- solid Cr(C13H14)(CO)3 (C13H14 has SMILES C=CCC1=C(C)Cc2ccccc21), molecular crystal, space group P21/c, 4 formula units per primitive cell: rev-vdW-DF2 average Cr–C bond length 2.100 Å, shortest C···H contact between neighbouring molecules 2.69 Å, shortest O···H contact between neighbouring molecules 2.42 Å, closest intermolecular C···C contact 3.38 Å